First-principles data

formula  space group  system  method  remark  result
RhAl (CsCl prototype), Σ3 (112)[1$\bar{1}$0] symmetric tilt grain boundary, Ag on Rh site  -  area per solute atom of 0.87 nm²  RPBE  not checked against measurements  Rice-Wang change in the work of separation per solute atom (negative if embrittling) (solute at its most stable site on either fracture surface) -1.03 eV
clean (110) surface of InP  -  C atom (in CH3; bonded to 3 H, and to In of the surface) of the adsorbed product of the step InMe3 → InMe2* + Me*, surface concentration Γ = 0.68 nm⁻²  PBEsol ΔSCF on r2SCAN+rVV10 geometries  its lab check passed, but had no case like this; the product may have lower forms  core-level C 1s binding energy (from the vacuum level of the adsorbate-free surface, calibrated to one measured line) 287.94 eV
monoclinic ZrO2  P21/c  Ti on Zr's site next to interstitial O, charge +2, atom: Ti with 8 O at 1.92 to 2.24 Å, part of the defect  HSE06 ΔSCF on r2SCAN geometries  such values missed their lab check, which had only other elements  core-level Ti 2p binding-energy shift (relative to Ti on Zr's site at charge 0) 0.65 eV
Si-Sn co-doped m-ZrO$_2$ (P21/c), 3.12 cat% Si and 3.12 cat% Sn  -  no applied stress, one SQS realization with cell contents Zr$_{30}$SiSnO$_{64}$  r2SCAN+rVV10  not checked against measurements  shortest edge of the pseudocubic cell 5.155 Å; middle edge of the pseudocubic cell 5.172 Å; longest edge of the pseudocubic cell 5.351 Å
dissociation of adsorbed SiI$_2$OC(CH$_3$)(CHC(CH$_3$)(O)) into adsorbed acetylacetonate (acac) and adsorbed SiI$_2$ on the Co/Si-terminated (110) surface of CoSi$_2$  -  acac: acetylacetonate  optB88-vdW//rev-vdW-DF2  the same calculation in rev-vdW-DF2 missed its lab check  activation barrier from the adsorbed reactant 0.41 eV
Si2 Ti1  Cmcm  Pd impurity, Δμ$_i$ ≤ 0 and vacancy E$_f$ ≥ 0 as the only bounds on the rich limits, no limits from other compounds  RPBE on r2SCAN geometries  not checked against measurements  equilibrium activation energy of diffusion as an interstitial, from its most stable site (Ti-rich) 5.22 eV; equilibrium activation energy of diffusion as an interstitial, from its most stable site (Si-rich) 4.53 eV
4H-SiC(0001) slab whose top Si atoms each carry one OH  -  ordered monolayer of the silanetriol C2H8O3Si (O-H* + R-Si(OH)3 → O-Si(OH)2R* + H2O, R = ethyl), 4.07 molecules/nm², 1 per cell  r2SCAN+rVV10 on rev-vdW-DF2 geometries  this kind of calculation missed its lab check; on the hexagonally stacked one of this polytype's two terraces; such changes were mostly too negative; the silanes aren't cross-linked; the uncoated slab has two close forms, which differ in work function  change in work function on coating (the step in the vacuum level, with no band bending) -0.07 eV
Si$_3$Ge (space group P-4m2) in which In replaces 0.521% of the Si atoms (1.9×10²⁰ cm⁻³)  -  long-range-ordered alloy, q = 0 dopant with periodic images, nearest neighbors 2 Si and 2 Ge, r2SCAN lattice of the undoped host, site point group mm2  r²SCAN  the same calculation in HSE06 missed its lab check; another form is close in energy, and other methods may prefer it  change from spin-orbit coupling in the optical effective mass (undoped host with as many holes in rigid bands) 13 %